DFT results

formula  case  functional  remark  ΔE vs. AbBcA BaAcB stacking [meV per unit cell]  vdW gap d_vdW (atomic plane to atomic plane) [angstrom]  electrostatic potential offset between vacuum plateaus (top minus bottom) [mV]
bilayer of α-In2Se3-type Al2Te3 (fourfold side down) with its upper layer shifted 5/6 of the cell's long diagonal from AbBcA AcCbA stacking  sites lettered from the bottom, anions in capitals, AbBcA BaAcB is at 1/3  r2SCAN+rVV10  not checked against measurements; rough, as the gap is nearly or fully closed  50.42  3.936  -2505.0